Simulation summary

crystal & symmetry & method & remark & calculated energy gap [eV] & measured \\
\hline
F6 N1 O1 Ru1 Sc1 & No. 41 & HSE & - & 3.12 & - \\
Ag1 Bi2 S2 Se3 Sn1 Tl1 & No. 160 & HSE & - & 0.39 & - \\
Ba3PdSc2O7 & P4/mmm & r²SCAN & - & 0.00 & - \\
S4 Tl2 Zn3 & No. 72 & r²SCAN & - & 1.87 & - \\
Ag2Zn2SiO5 & C2 & HSE & - & 1.87 & - \\
Pr2NiAs2 & P63/mmc & r²SCAN & 4f levels left out & 0.00 & - \\
Al1 B1 Li2 Te4 & No. 7 & B3LYP & - & 3.04 & - \\
Hf2 In1 K2 N3 O2 & No. 166 & HSE & - & 2.55 & - \\
Ge1 Mg8 Na12 Te12 & No. 204 & r²SCAN & - & 2.32 & - \\
stibnite Sb₂S₃ & - & HSE & - & 1.82 & band gap = 1.7 eV (antimonite) \\
Cd5 Ga2 S5 Sb2 & No. 44 & r2SCAN+rVV10 & - & 0.80 & - \\
Mg3VSe4 & Pm-3m & HSE & - & 2.55 & - \\